DFT results

Crystal & Space group & Method & Result \\
\hline
BiSbI4Cl2 & C2/m & r2SCAN+D4 & conduction-band density of states effective mass 1.35 m0; smallest vertical gap to the next band up among states near the conduction band edge 1.18 eV; minimum directional electron effective mass 0.13 m0; heaviest principal electron mass 14.91 m0; vertical energy gap from the conduction band edge to the next band up 1.28 eV; hole density-of-states effective mass 2.13 m0 \\
CsZnIn2Sb3 & P42/mmc & HSE06 & calculated energy gap 0.38 eV \\
chalcopyrite copper gallium telluride & I-42d & r2SCAN with spin-orbit coupling & r2SCAN valence-band split-off energy 0.560 eV; r2SCAN spin splitting at the valence band maximum 1 meV; r2SCAN-calculated Rashba SOC parameter α of the VB edge 0.10 eV Å; proportion of spin along one axis at the top of the valence band (r2SCAN meta-GGA) 50 %; r2SCAN overall share of valence-band-edge spins along a single axis 50 % \\
Cs3ScV2O8 & P-3m1 & r2SCAN & calculated density 4.43 g cm⁻³; energy relative to competing phases -5 meV/atom; cohesive energy 5.48 eV per atom \\